DFT results

PET-OMAD-S (machine-learned potential) predicts that orthorhombic TiV3 in Cmcm, orthorhombic has an enthalpy of formation of 0.05 eV per atom.

PBEsol gives Bi substituting for Hf in rock-salt HfC in Fm-3m (1 in 16) a mean density of states in a window of roughly ±0.4 eV centred on EF of 0.224 states/eV per atom.

HSE06 gives Si substituting for P in SrRuP2O8 in C2/m (1 in 6) a theoretical energy separation between the highest filled and lowest empty states of 0.306 eV, a net magnetic moment of the simulation cell (spin only) of 7 μ_B and a maximum local spin moment of 1.518 μ_B.

PBEsol gives orthorhombic TaPt in Pmma, orthorhombic a Debye temperature (elastic) of 342.1 K.

PET-OMAD-S (machine-learned potential) gives MgPb4Se5 in C2/m an average volume per atom of 26.8 A^3/atom.

HSE06 predicts that Al substituting for Sn (site 1 of 4) in Ba2Ga3Sn5 in C222 (1 in 15) has a mean density of states in a window of roughly ±0.4 eV centred on EF of 0.355 states/eV per atom.

r2SCAN+rVV10 predicts that the (110) surface plane of cubic TiRuFeGe in F-43m, cubic (slab thickness = 8.3 Å) (remark: doubtful: the cells may be in different spin or electronic states, so their differences needn't come from the stated change) has a WF of 4.40 eV.

LDA predicts that a thin film exposing the (11-20) face of SrCu (thickness ≈ 8 Å, Au substituted for the outermost Cu) has a theoretical electronic band gap of 0.00 eV.